First-principles data

Ga₂TeS, neutral S vacancy defect in a sheet, supercell size: 32 atoms, reference: pure elements | r²SCAN+D3(BJ)-ATM | formation energy E_f 3.12 eV
Fe2CoAl4 in I4/mmm, neutral Fe vacancy, 28-atom cell, from the pure elements | PBEsol | formation energy E_f 0.78 eV
CrMoV₂ in No. 225, neutral vanadium antisite on the Mo site, supercell size: 32 atoms, reference: pure elements | MACE-MPA-0 (machine-learned potential) | formation energy E_f 0.12 eV
MnCrNb₂ in No. 123, neutral Cr antisite on the Nb site, supercell size: 32 atoms, reference: pure elements | HSE06 (remark: doubtful: it includes the strain energy of another functional's geometry) | formation energy E_f 2.06 eV
La4Ge3 in I-43d, neutral La vacancy, 28-atom cell, Ge-rich | HSE06 (remark: doubtful: it includes the strain energy of another functional's geometry) | formation energy E_f 2.36 eV
Ga₃Co₃Ge in No. 166, neutral Ga antisite on the Co site, supercell size: 28 atoms, reference: pure elements | PBEsol | formation energy E_f 2.12 eV
AgYS₂ in No. 12, neutral Ag vacancy defect, supercell size: 32 atoms, reference: pure elements | r²SCAN+D3(BJ) | formation energy E_f 1.26 eV
AuInSb in F-43m, neutral In-on-Au antisite, 48-atom cell, from the pure elements | OFR2 (remark: doubtful: it includes the strain energy of another functional's geometry) | formation energy E_f 0.53 eV
SnPb₃Se₄ in No. 139, neutral Se vacancy defect (next to 5 Pb and 1 Sn), supercell size: 32 atoms, reference: pure elements | r²SCAN+rVV10 | formation energy E_f 2.48 eV
Zn₂Si₃O₈ in No. 12, neutral Si self-interstitial, supercell size: 39 atoms, reference: pure elements | r2SCAN | formation energy E_f 2.18 eV
SnPt₁₂Y₃ in No. 123, neutral O interstitial defect, supercell size: 32 atoms, reference: pure elements | r2SCAN | formation energy E_f 0.59 eV
InPd₃Ba₂ in No. 166, neutral In antisite on the Ba site, supercell size: 24 atoms, reference: pure elements | SevenNet-0 (machine-learned potential) | formation energy E_f 0.43 eV
W₂VCN₂ in No. 187, neutral N antisite on the C site, supercell size: 24 atoms, reference: pure elements | BEEF-vdW | formation energy E_f 0.48 eV
RuRh3Co2Al6 in P4/mmm, neutral Rh vacancy (next to 8 Al, 2 Co and 4 Rh), 48-atom cell, from the pure elements | PET-OMat-S (machine-learned potential) | formation energy E_f 2.40 eV
Sc₄Mg₅Ca in No. 123, neutral Sc vacancy defect (next to 8 Mg and 6 Sc), supercell size: 40 atoms, reference: pure elements | LDA (remark: doubtful: it includes the strain energy of another functional's geometry) | formation energy E_f 1.53 eV
Ni₃Pt₅Si₈ in No. 6, neutral Si vacancy defect (site 6 of 8), supercell size: 32 atoms, reference: pure elements | optB88-vdW (remark: doubtful: it includes the strain energy of another functional's geometry) | formation energy E_f 0.48 eV
ZrLaNO₂ in No. 62, neutral O vacancy defect, supercell size: 40 atoms, reference: pure elements | PBEsol | formation energy E_f 6.38 eV
Ti3VWC5 in R3m, neutral V vacancy, 40-atom cell, from the pure elements | SevenNet-0 (machine-learned potential) | formation energy E_f 4.44 eV
barium metaplumbate in No. 74, neutral Pb antisite on the Ba site, supercell size: 30 atoms, reference: pure elements | PET-OMAD-S (machine-learned potential) | formation energy E_f 3.98 eV
Mo₃TaS₇Te in No. 156, neutral S vacancy defect (site 1 of 7), supercell size: 36 atoms, reference: pure elements | rMS-RPBEl (remark: doubtful: it includes the strain energy of another functional's geometry) | formation energy E_f 2.53 eV
ZrTi₂CrN₄ in No. 123, neutral Zr vacancy defect, supercell size: 32 atoms, reference: pure elements | MACE-MPA-0 (machine-learned potential) | formation energy E_f 3.75 eV
zinc blende indium phosphide, neutral O interstitial defect, in the indium-rich limit, using a cell of 32 atoms | PBEsol | formation energy E_f -1.25 eV
In₃RuBa in No. 221, neutral Ru vacancy defect, supercell size: 40 atoms, reference: pure elements | PBEsol | formation energy E_f 0.20 eV
Bi₂Sr₂O₂Te₃ in No. 12, neutral Te vacancy defect (4-fold site), supercell size: 27 atoms, reference: pure elements | r²SCAN+SOC (remark: doubtful: it includes the strain energy of another functional's geometry) | formation energy E_f 1.56 eV